Simulation summary

| Compound | System | Theory | Remark | Result |
|---|---|---|---|---|
| interstitial H near the interface of HfO2/SiO2 on Si(001) (model 2) | 0.6 Å into the Si from interface 4, the lower (001) face of Si against SiO2, bonded to 1 O at charge +1, bonded to 1 Hf + 1 Si at charge -1 | HISS | one site in one model; its depth differs with its charge; the same calculation in HSE06 missed its lab check | transition level above valence band of Si (+1/-1) 1.25 eV |
| a regular Si-Si bond with added 2 Cl near the interface of nitrided SiO2 on Si(001) | 1.2 Å into the Si from interface 1 | HISS | one site in one model; a metastable level in HSE06; includes a wider rearrangement of the stack; the defect moves or rebonds away from this site; the same calculation in HSE06 missed its lab check | transition level above valence band of Si (+2/+1) 0.74 eV |
| a Si dangling bond (backed by three Si) with added S near the interface of HfO2 on Si(001) | 0.6 Å into the Si from interface 1, the upper (001) face of Si against HfO2 | r2SCAN | one site in one model; one charge is only metastable; a lower structure may be missing; the passivant also bonds to other atoms; the defect moves or rebonds away from this site; a nearby site is lower; a lower state of another sort isn't counted; its depth differs with its charge; the same calculation in HSE06 missed its lab check | transition level above valence band of Si (0/-1) 0.98 eV |
| O interstitial close to the Si(001)/Si4O5N2 interface | amorphous Si4O5N2 layer, 0.1 Å away from interface 1, bonded to 2 silicon atom(s) when the charge is 0 and 2 when it is -2 | TASK | one site in one model; one charge is only metastable; its rebonding leaves an atom further out short of a bond; the same calculation in HSE06 missed its lab check | transition level above valence band of Si (0/-1) 4.03 eV; transition level above valence band of Si (0/-2) 2.27 eV |